Compound; Case; Functional; Remark; Result
Si0.5Ge0.5(100)-(2×1), with one H on each dimer atom, after replacing 4.9 H per nm² by Br; 1.23 nm² cell; r2SCAN+rVV10; one random arrangement of the alloy; "mean Bader charge before the modification (surface Si bonded to 1 Br of the added atoms) 0.86 e; mean Bader charge after the modification (surface Si bonded to 1 Br of the added atoms) 0.79 e; mean length of the intact back bonds to Ge, Si before the modification (surface Si bonded to 1 Br of the added atoms) 2.398 Å; mean length of the intact back bonds to Ge, Si after the modification (surface Si bonded to 1 Br of the added atoms) 2.400 Å"
initially bare bixbyite In2O3(111), after replacing 6.8 O per nm² by 2 Br each; 1.78 nm² cell; r2SCAN+rVV10; a rebuilt layer, which a real surface needn't reach; "mean Bader charge before the modification (lifted surface In bonded to 5 Br of the added atoms) 1.92 e; mean Bader charge after the modification (lifted surface In bonded to 5 Br of the added atoms) 1.48 e"
initially bare anatase TiO2(101), after replacing 5.2 O per nm² by 2 Br each; 1.16 nm² cell; r2SCAN+rVV10; a rebuilt layer, which a real surface needn't reach; "mean Bader charge before the modification (lifted surface Ti bonded to 1 Br of the added atoms) 2.29 e; mean Bader charge after the modification (lifted surface Ti bonded to 1 Br of the added atoms) 2.23 e; mean length of the intact back bonds to O before the modification (lifted surface Ti bonded to 1 Br of the added atoms) 1.894 Å; mean length of the intact back bonds to O after the modification (lifted surface Ti bonded to 1 Br of the added atoms) 1.879 Å"
restructured a-SiO2 with F after adsorption of 0.7 HF molecules per nm²; 1.45 nm² supercell; r2SCAN+rVV10; "a rebuilt layer, which a real surface needn't reach; one patch of a glass that a learned potential made"; "mean Bader charge before the modification (surface Si bonded to 1 F of the added atoms) 3.37 e; mean Bader charge after the modification (surface Si bonded to 1 F of the added atoms) 3.38 e; mean length of the intact back bonds to O before the modification (surface Si bonded to 1 F of the added atoms) 1.622 Å; mean length of the intact back bonds to O after the modification (surface Si bonded to 1 F of the added atoms) 1.601 Å"
rearranged OH-terminated amorphous InGaZnO4 after adsorption of 3.4 HF/nm²; 1.16 nm² supercell; r2SCAN+rVV10; "a rebuilt layer, which a real surface needn't reach; one patch of a glass that a learned potential made"; "mean Bader charge before the modification (surface Zn bonded to 1 F of the added atoms) 1.34 e; mean Bader charge after the modification (surface Zn bonded to 1 F of the added atoms) 1.36 e; mean length of the intact back bonds to O before the modification (surface Zn bonded to 1 F of the added atoms) 2.006 Å; mean length of the intact back bonds to O after the modification (surface Zn bonded to 1 F of the added atoms) 2.002 Å"
initially clean InP(110) after adsorption of 1.4 Cl atoms per nm²; 1.47 nm² supercell; r2SCAN+rVV10; -; "mean Bader charge before the modification (surface In bonded to 1 Cl of the added atoms) 0.87 e; mean Bader charge after the modification (surface In bonded to 1 Cl of the added atoms) 1.13 e; mean length of the intact back bonds to P before the modification (surface In bonded to 1 Cl of the added atoms) 2.512 Å; mean length of the intact back bonds to P after the modification (surface In bonded to 1 Cl of the added atoms) 2.577 Å"
initially clean TiN(100) with 5.6 nm⁻² of N replaced, each by 3 F; 0.71 nm² supercell; r2SCAN+rVV10; a rebuilt layer, which a real surface needn't reach; "mean Bader charge before the modification (lifted surface Ti bonded to 5 F of the added atoms) 1.84 e; mean Bader charge after the modification (lifted surface Ti bonded to 5 F of the added atoms) 2.10 e"
Si(100)-(2×1):H (one H on each dimer atom) after adsorbing 2.5 HCl per nm²; 1.18 nm² supercell; r2SCAN+rVV10; a rebuilt layer, which a real surface needn't reach; "mean Bader charge before the modification (surface Si bonded to 1 H of the added atoms) 0.45 e; mean Bader charge after the modification (surface Si bonded to 1 H of the added atoms) 1.18 e; mean length of the intact back bonds to Si before the modification (surface Si bonded to 1 H of the added atoms) 2.358 Å; mean length of the intact back bonds to Si after the modification (surface Si bonded to 1 H of the added atoms) 2.343 Å"